Calculated properties

Calculations on BiAl0.25Sc0.75O3/CaSnO3 on BiAl0.25Sc0.75O3(001) with a dielectric-dependent hybrid + spin-orbit coupling yield a barrier height for holes going from BiAl0.25Sc0.75O3 to CaSnO3 of 1.71 eV, a computed band gap E_g of BiAl0.25Sc0.75O3 of 3.30 eV and a computed band gap E_g of CaSnO3 of 4.93 eV.
Calculations on the AlN/Al0.1875Ga0.8125N heterojunction grown on AlN(0001) with HSE06 + spin-orbit coupling (remark: this method failed a lab check: barrier for holes) yield a barrier height for holes going from AlN to Al0.1875Ga0.8125N of -0.732 eV.
Calculations on the β-In0.25Ga1.75O3/β-Al0.25Ga1.75O3 heterojunction grown on β-Ga2O3(−201) with a dielectric-dependent hybrid + spin-orbit coupling (remark: this method failed a lab check: barrier for holes) yield a barrier height for holes going from β-In0.25Ga1.75O3 to β-Al0.25Ga1.75O3 of 0.167 eV.
With a dielectric-dependent hybrid + spin-orbit coupling, we obtain for the LaScO3/BaSnO3 heterojunction grown on LaScO3(001) a barrier height for holes going from LaScO3 to BaSnO3 of 0.527 eV, a computed band gap E_g of LaScO3 of 6.17 eV and a computed band gap E_g of BaSnO3 of 3.43 eV.
Calculations on β-Al1.5In0.25Ga0.25O3/β-AlGaO3 on β-AlGaO3(010) with a dielectric-dependent hybrid + spin-orbit coupling (remark: this method failed a lab check: barrier for holes) yield a barrier height for holes going from β-Al1.5In0.25Ga0.25O3 to β-AlGaO3 of -0.164 eV.
With a dielectric-dependent hybrid + spin-orbit coupling, we obtain for the β-AlIn0.5Ga0.5O3/β-Al0.75Ga1.25O3 heterojunction grown on β-Al0.5Ga1.5O3(010) (remark: this method failed a lab check: barrier for holes) a barrier height for holes going from β-AlIn0.5Ga0.5O3 to β-Al0.75Ga1.25O3 of -0.0992 eV.
With a dielectric-dependent hybrid + spin-orbit coupling, we obtain for the β-AlIn0.25Ga0.75O3/β-Al0.5Ga1.5O3 heterojunction grown on β-Ga2O3(001) (remark: this method failed a lab check: barrier for holes) a barrier height for holes going from β-AlIn0.25Ga0.75O3 to β-Al0.5Ga1.5O3 of -0.150 eV.
Calculations on In0.5625Ga0.4375P/Ge on GaAs(110) with HSE06 + spin-orbit coupling yield a barrier height for holes going from In0.5625Ga0.4375P to Ge of -0.959 eV, a computed band gap E_g of In0.5625Ga0.4375P of 1.85 eV and a computed band gap E_g of Ge of 0.711 eV.
Calculations on the Zn0.25Cd0.75S/Ge heterojunction grown on Ge0.90625Sn0.09375(110) with HSE06 + spin-orbit coupling yield a barrier height for holes going from Zn0.25Cd0.75S to Ge of -2.00 eV, a computed band gap E_g of Zn0.25Cd0.75S of 2.31 eV and a computed band gap E_g of Ge of 0.442 eV.
With a dielectric-dependent hybrid + spin-orbit coupling, we obtain for the SrSnO3/PbZr0.75Sn0.25O3 heterojunction grown on PrScO3(001) a barrier height for holes going from SrSnO3 to PbZr0.75Sn0.25O3 of -1.32 eV, a computed band gap E_g of SrSnO3 of 4.33 eV and a computed band gap E_g of PbZr0.75Sn0.25O3 of 3.03 eV.
With a dielectric-dependent hybrid + spin-orbit coupling, we obtain for the β-Ga2O3/β-AlIn0.25Ga0.75O3 heterojunction grown on β-Al0.5In0.5GaO3(010) (remark: this method failed a lab check: barrier for holes) a barrier height for holes going from β-Ga2O3 to β-AlIn0.25Ga0.75O3 of 0.107 eV.
Calculations on Al0.4375Ga0.5625N/Al0.875Ga0.125N on GaN(0001) with HSE06 + spin-orbit coupling (remark: this method failed a lab check: barrier for holes) yield a barrier height for holes going from Al0.4375Ga0.5625N to Al0.875Ga0.125N of 0.190 eV.
Calculations on the Ba0.5Sr0.5TiO3/YInO3 heterojunction grown on YInO3(001) with a dielectric-dependent hybrid + spin-orbit coupling yield a barrier height for holes going from Ba0.5Sr0.5TiO3 to YInO3 of 0.316 eV, a computed band gap E_g of Ba0.5Sr0.5TiO3 of 3.19 eV and a computed band gap E_g of YInO3 of 4.80 eV.
With a dielectric-dependent hybrid + spin-orbit coupling, we obtain for the La0.5Y0.5LuO3/BaZrO3 heterojunction grown on La0.5Y0.5LuO3(001) a barrier height for holes going from La0.5Y0.5LuO3 to BaZrO3 of 0.732 eV, a computed band gap E_g of La0.5Y0.5LuO3 of 6.42 eV and a computed band gap E_g of BaZrO3 of 5.27 eV.
With HSE06 + spin-orbit coupling, we obtain for the GaN/In0.25Ga0.75N heterojunction grown on In0.25Ga0.75N(0001) (remark: this method failed a lab check: barrier for holes) a barrier height for holes going from GaN to In0.25Ga0.75N of -0.0702 eV.
With a dielectric-dependent hybrid + spin-orbit coupling, we obtain for Sr0.5Pb0.5Sn0.75Ti0.25O3/PbZr0.25Ti0.75O3 on KNbO3(001) a barrier height for holes going from Sr0.5Pb0.5Sn0.75Ti0.25O3 to PbZr0.25Ti0.75O3 of -0.284 eV, a computed band gap E_g of Sr0.5Pb0.5Sn0.75Ti0.25O3 of 3.93 eV and a computed band gap E_g of PbZr0.25Ti0.75O3 of 2.48 eV.
Calculations on the β-Al0.25In0.25Ga1.5O3/β-Al0.25In0.5Ga1.25O3 heterojunction grown on β-Al0.25In0.5Ga1.25O3(010) with a dielectric-dependent hybrid + spin-orbit coupling (remark: this method failed a lab check: barrier for holes) yield a barrier height for holes going from β-Al0.25In0.25Ga1.5O3 to β-Al0.25In0.5Ga1.25O3 of -0.0766 eV.
With a dielectric-dependent hybrid + spin-orbit coupling, we obtain for the β-Al1.5In0.5O3/β-Ga2O3 heterojunction grown on β-AlIn0.25Ga0.75O3(−201) (remark: this method failed a lab check: barrier for holes) a barrier height for holes going from β-Al1.5In0.5O3 to β-Ga2O3 of -0.0367 eV.
Calculations on the Ge/Al0.25Ga0.75As0.75P0.25 heterojunction grown on Ge(110) with HSE06 + spin-orbit coupling yield a barrier height for holes going from Ge to Al0.25Ga0.75As0.75P0.25 of 0.825 eV, a computed band gap E_g of Ge of 0.716 eV and a computed band gap E_g of Al0.25Ga0.75As0.75P0.25 of 1.77 eV.
With a dielectric-dependent hybrid + spin-orbit coupling, we obtain for the β-Al0.75Ga1.25O3/β-Al0.5Ga1.5O3 heterojunction grown on β-Al0.75Ga1.25O3(010) (remark: this method failed a lab check: barrier for holes) a barrier height for holes going from β-Al0.75Ga1.25O3 to β-Al0.5Ga1.5O3 of -0.0505 eV.
With a dielectric-dependent hybrid + spin-orbit coupling, we obtain for the BaHf0.75Ti0.25O3/LaAl0.5Lu0.5O3 heterojunction grown on PrScO3(001) a barrier height for holes going from BaHf0.75Ti0.25O3 to LaAl0.5Lu0.5O3 of -0.411 eV, a computed band gap E_g of BaHf0.75Ti0.25O3 of 4.53 eV and a computed band gap E_g of LaAl0.5Lu0.5O3 of 6.42 eV.
With a dielectric-dependent hybrid + spin-orbit coupling, we obtain for KTa0.75Sb0.25O3/SrSnO3 on PrScO3(001) a barrier height for holes going from KTa0.75Sb0.25O3 to SrSnO3 of 0.282 eV, a computed band gap E_g of KTa0.75Sb0.25O3 of 4.00 eV and a computed band gap E_g of SrSnO3 of 4.33 eV.
With a dielectric-dependent hybrid + spin-orbit coupling, we obtain for KNbO3/PbZr0.75Sn0.25O3 on KNbO3(001) a barrier height for holes going from KNbO3 to PbZr0.75Sn0.25O3 of -0.697 eV, a computed band gap E_g of KNbO3 of 2.89 eV and a computed band gap E_g of PbZr0.75Sn0.25O3 of 2.97 eV.
Calculations on the Mg0.375Zn0.625O/ZnO heterojunction grown on Cd0.125Zn0.875O(10−10) with HSE06 + spin-orbit coupling (remark: this method failed a lab check: barrier for holes) yield a barrier height for holes going from Mg0.375Zn0.625O to ZnO of -0.317 eV.
Calculations on the KNbO3/LaScO3 heterojunction grown on PbTiO3(001) with a dielectric-dependent hybrid + spin-orbit coupling yield a barrier height for holes going from KNbO3 to LaScO3 of -0.0772 eV, a computed band gap E_g of KNbO3 of 2.96 eV and a computed band gap E_g of LaScO3 of 6.21 eV.
Calculations on β-Al0.25In0.25Ga1.5O3/β-Al0.75In0.5Ga0.75O3 on β-Ga2O3(010) with a dielectric-dependent hybrid + spin-orbit coupling (remark: this method failed a lab check: barrier for holes) yield a barrier height for holes going from β-Al0.25In0.25Ga1.5O3 to β-Al0.75In0.5Ga0.75O3 of -0.0214 eV.
With HSE06 + spin-orbit coupling, we obtain for Al0.0625Ga0.9375N/In0.125Ga0.875N on GaN(0001) (remark: this method failed a lab check: barrier for holes) a barrier height for holes going from Al0.0625Ga0.9375N to In0.125Ga0.875N of -0.192 eV.
Calculations on GaN/Al0.5Ga0.5N on AlN(0001) with HSE06 + spin-orbit coupling (remark: this method failed a lab check: barrier for holes) yield a barrier height for holes going from GaN to Al0.5Ga0.5N of 0.445 eV.
Calculations on the AlN/In0.1875Al0.8125N heterojunction grown on GaN(0001) with HSE06 + spin-orbit coupling (remark: this method failed a lab check: barrier for holes) yield a barrier height for holes going from AlN to In0.1875Al0.8125N of -0.321 eV.
Calculations on the Ge/In0.625Al0.25Ga0.125P heterojunction grown on Ge(110) with HSE06 + spin-orbit coupling yield a barrier height for holes going from Ge to In0.625Al0.25Ga0.125P of 1.11 eV, a computed band gap E_g of Ge of 0.716 eV and a computed band gap E_g of In0.625Al0.25Ga0.125P of 2.09 eV.
Calculations on SrSn0.75Ge0.25O3/K0.5Ag0.5Ta0.75Sb0.25O3 on K0.5Ag0.5Ta0.75Sb0.25O3(001) with a dielectric-dependent hybrid + spin-orbit coupling yield a barrier height for holes going from SrSn0.75Ge0.25O3 to K0.5Ag0.5Ta0.75Sb0.25O3 of -0.281 eV, a computed band gap E_g of SrSn0.75Ge0.25O3 of 3.99 eV and a computed band gap E_g of K0.5Ag0.5Ta0.75Sb0.25O3 of 3.87 eV.
Calculations on the ZnS0.3125Se0.6875/In0.625Ga0.375P heterojunction grown on Ge(110) with HSE06 + spin-orbit coupling yield a barrier height for holes going from ZnS0.3125Se0.6875 to In0.625Ga0.375P of -0.633 eV, a computed band gap E_g of ZnS0.3125Se0.6875 of 2.38 eV and a computed band gap E_g of In0.625Ga0.375P of 1.76 eV.